methylated amorphous SiO₂ as a model for SiOCH, with 2.8 Si–CH₃ nm⁻² and 1.4 OH nm⁻², pentanenitrile adsorbed, 1.45 nm² slab cell, gas phase at 10 Pa
functional: transition-state theory on HSE06-D3(BJ)//r²SCAN+rVV10
remark: not checked against measurements; one patch of a glass that a learned potential made; the slab may have a lower form
base-10 logarithm of the equilibrium fractional coverage of the intact adsorbate at 250 °C, without reactions: -4.6

clean ruthenium (0001) surface, dichlorobis(cyclopentadienyl)hafnium adsorbed on a full inhibitor layer of (dimethylamino)trimethylsilane (bound by SiMe3(NMe2) → SiC5H14N* + ½ H2; 1.9 per nm²), 1.57 nm² slab cell, gas phase at 10 Pa
functional: transition-state theory on optB88-vdW//r²SCAN+rVV10
remark: not checked against measurements; with estimated vibrations
base-10 logarithm of the equilibrium fractional coverage of the intact adsorbate at 250 °C, without reactions: -7.9

a-Al₂O₃ with an OH site density of 7.2 sites/nm², MoCl5 adsorbed on a full inhibitor layer of butyltrihydroxysilane (bound by Si(nBu)(OH)3 + OH* → SiC4H11O3* + H2O; 3.6 per nm²), less one molecule per cell,, 1.11 nm² slab cell, gas phase at 10 Pa
functional: transition-state theory on optB88-vdW//r²SCAN+rVV10
remark: not checked against measurements; one patch of a glass that a learned potential made; the reference layer relaxed to a lower form; the slab has a lower form; with estimated vibrations
base-10 logarithm of the equilibrium fractional coverage of the intact adsorbate at 400 °C, without reactions: -2.4

bare C54-TiSi2(001), MoO2Cl2 adsorbed on a full inhibitor layer of trimethoxy(propyl)silane (bound by Si(nPr)(OMe)3 → SiC5H13O2* + CH3O*; 1.3 per nm²), 1.57 nm² cell, gas at 10 Pa
functional: transition-state theory on r²SCAN+rVV10
remark: not checked against measurements; the slab has a lower form; with estimated vibrations
base-10 logarithm of the equilibrium fractional coverage of the intact adsorbate at 400 °C, without reactions: 0.0

a-HfO₂ with an OH site density of 6.7 sites/nm², HfCl4 adsorbed on a full inhibitor layer of acetic acid (bound by AcOH + OH* → C2H3O2* + H2O; 6.7 per nm²), 1.19 nm² slab cell, gas phase at 10 Pa
functional: transition-state theory on rev-vdW-DF2//r²SCAN+rVV10
remark: not checked against measurements; one patch of a glass that a learned potential made; with estimated vibrations
base-10 logarithm of the equilibrium fractional coverage of the intact adsorbate at 250 °C, without reactions: -2.4

clean tungsten (110) surface, HCOOH adsorbed, 1.13 nm² slab cell, gas phase at 10 Pa
functional: transition-state theory on rev-vdW-DF2//r²SCAN+rVV10
remark: this method missed its lab check on desorption
base-10 logarithm of the equilibrium fractional coverage of the intact adsorbate at 250 °C, without reactions: 0.0

bare TiN(100), MoO2Cl2 adsorbed on a full inhibitor layer of 1-hexyne (bound by BuCCH → C6H9* + ½ H2; 5.6 per nm²), 1.78 nm² cell, gas at 10 Pa
functional: transition-state theory on rev-vdW-DF2//r²SCAN+rVV10
remark: not checked against measurements; with estimated vibrations
base-10 logarithm of the equilibrium fractional coverage of the intact adsorbate at 400 °C, without reactions: -10.1

Cu₂O(100) with 5.6 bridging OH per 100 Å² (model for the native oxide on copper), bis(tert-butylimido)bis(dimethylamido)molybdenum adsorbed, 1.43 nm² slab cell, gas phase at 10 Pa
functional: transition-state theory on rev-vdW-DF2//r²SCAN+rVV10
remark: not checked against measurements
base-10 logarithm of the equilibrium fractional coverage of the intact adsorbate at 250 °C, without reactions: -7.8